Simulation summary

* spinel magnesium scandium selenide(100) surface (Fd-3m, No. 227): r2SCAN surface energy 0.54 J/m²
* BeMo2O4(011) surface (Pnma, No. 62): r²SCAN+U surface energy 1.79 J/m²
* Tl2Ti5O11(100) surface (P2_1/m, No. 11): r²SCAN+U surface energy 0.03 J/m²
* K2CeHgF8(212) surface (P4/n, No. 85): r2SCAN surface energy 0.36 J/m²
* NaBiTe2(10-11) surface (R-3m, No. 166): r²SCAN+rVV10 surface energy 0.47 J/m²
* MgZnBeTe3(10-10) surface (P3_1, No. 144): r²SCAN+rVV10 surface energy 0.43 J/m²
* RhTa7Nb7TcO40(101) surface (Cm, No. 8): r2SCAN (remark: may be polar) surface energy 0.98 J/m²
* Li2H4TeO6(1-10) surface (P1, No. 1): r²SCAN+rVV10 (remark: may be polar) surface energy 0.69 J/m²